Ti3Co2PtSi3 (Cm) by DFT-LDA -> density of states within about 0.2 eV of the Fermi energy 0.716 states/eV per atom
tetragonal CoNb6 (I4/mmm), +1.5% uniaxial strain along [001], other dimensions held by TASK -> density of states within about 0.2 eV of the Fermi energy 1.015 states/eV per atom
monoclinic V2Ta2Mo3 (C2/m), on the lattice of V2W2Mo3 by PBEsol+SOC -> density of states within about 0.2 eV of the Fermi energy 0.781 states/eV per atom
tetragonal TaNbCo3Al3 (P4mm), +2% biaxial strain in the (001) plane, other dimensions held by DFT (PBEsol) -> density of states within about 0.2 eV of the Fermi energy 0.870 states/eV per atom, strain energy E_s 11.91 meV/atom, mean in-plane normal stress in the tension-positive convention 6.967 GPa
monoclinic La3In4Ge2 (C2/m), +3% biaxial strain in the (001) plane, other dimensions held by DFT (PBEsol) -> density of states within about 0.2 eV of the Fermi energy 0.455 states/eV per atom, strain energy E_s 23.11 meV/atom, mean in-plane normal stress in the tension-positive convention 4.207 GPa
tetragonal ScTaRuIn (P4mm) by BEEF-vdW -> density of states within about 0.2 eV of the Fermi energy 0.799 states/eV per atom, average Fermi velocity 2.253 10⁵ m/s
cubic UV2 (Fd-3m), +3% uniaxial strain along [001] by PBEsol+SOC -> density of states within about 0.2 eV of the Fermi energy 1.937 states/eV per atom, strain energy E_s 7.290 meV/atom, uniaxial stress (tension positive) 4.805 GPa
AgCuCoSn (Pmmm) by vdW-DF2 -> density of states within about 0.2 eV of the Fermi energy 0.659 states/eV per atom, average Fermi velocity 3.695 10⁵ m/s
ScNiCuAl (P-3m1) by TM -> density of states within about 0.2 eV of the Fermi energy 0.604 states/eV per atom
monoclinic VMo2S4 (C2/m), -1.2% uniaxial strain along [001] by r2SCAN meta-GGA -> density of states within about 0.2 eV of the Fermi energy 0.337 states/eV per atom, spin polarization P close to the Fermi level 26.07 %, largest local spin magnetic moment μ_spin 1.931 μB
tetragonal ZrIr2Au (P4/mmm), -2% uniaxial strain along [001] by DFT (PBEsol) -> density of states within about 0.2 eV of the Fermi energy 0.713 states/eV per atom, average Fermi velocity 3.610 10⁵ m/s, strain energy E_s 4.759 meV/atom, uniaxial stress (tension positive) -4.827 GPa
Ru2O3 (C2/m) by DFT-LDA -> density of states within about 0.2 eV of the Fermi energy 0.495 states/eV per atom